DFT results

crystal	system	functional	remark	result
elementary step MoF6* + * → MoF5* + F* on Mo(111)	-	rev-vdW-DF2	this method puts whole depositions too far uphill	ΔE of reaction with adsorbates at infinite separation -2.36 eV
amorphous SiO2 surface with 1.4 free OH/nm²	etch step (*O)3SiF + HCl(g) → (*O)2SiClF + *OH (HCl breaking the Si-O back bond), central Si with r(Si–F) = 1.58 Å and r(Si–O) = 1.63, 1.63, 1.65 Å before reaction, scissile bond 1.65 Å, A_cell = 1.45 nm²	HSE06-D3(BJ)//r2SCAN+rVV10 with a ωB97M-V cluster correction	not checked against measurements; one patch of a glass that a learned potential made; one site of one small amorphous model; other bonds change too; the surface is metastable, as it has a lower form	reaction energy ΔE_r (product relative to isolated reactants) -1.25 eV
elementary step CH3NHCH* + * → CH3NHC* + H* on Ni(111)	-	RPBE//rev-vdW-DF2	not checked against measurements	ΔE of reaction with adsorbates at infinite separation -0.79 eV
reaction Ru(EtCp)2* → Ru(EtCp)* + (EtCp)* on Ru(0001)	-	rev-vdW-DF2	this method puts whole depositions too far uphill	ΔE of reaction with adsorbates at infinite separation -2.26 eV
the reaction SiBrCl* → SiBr* + Cl* on Si-terminated tetragonal MoSi2(112)	-	optB88-vdW//rev-vdW-DF2	not checked against measurements; the surface itself rearranges	ΔE of reaction with adsorbates at infinite separation -0.21 eV
CH3CH2CH2(ads) → CH3CHCH2(ads) + H(ads) on Si-terminated IrSi(011) (axes b < a < c)	-	r2SCAN+rVV10//rev-vdW-DF2	not checked against measurements	ΔE of reaction with adsorbates at infinite separation 0.24 eV
biaxially strained (+1.5%) clean Si(001)-(2×1)	reaction As (second layer) + Si (top layer) → As (top layer) + Si (second layer) (direct exchange between the top two layers; the two bonded atoms swap places directly, with no adatom or vacancy to help), lateral cell area of 2.44 nm²	r2SCAN+rVV10	not checked against measurements; a bare dimer is flat rather than buckled in some state; on this stretched face a flat dimer may be lower	reaction energy -0.92 eV
amorphous TiO2 with 4.1 OH per nm²	reaction MoCl5 → MoCl4* + Cl* at a full inhibitor layer of butanethiol (bound by BuSH + OH* → C4H9S* + H2O; 2.7 per nm²), less one molecule per cell,, 1.46 nm² cell	HSE06-D3(BJ)//r2SCAN+rVV10	not checked against measurements; one patch of a glass that a learned potential made	adsorbed-product state energy with respect to the isolated reactants -1.85 eV